Task: estimate the HSE06 hybrid DFT result for Ag₂MnGaSe₄ (space group Aem2).
Answer: total magnetic moment per atom 0.5 μB/atom

Task: estimate the HSE06 hybrid DFT result for Co₂Fe₅Ni₅ (space group C2/m).
Answer: calculated VBM–CBM gap 0.0 eV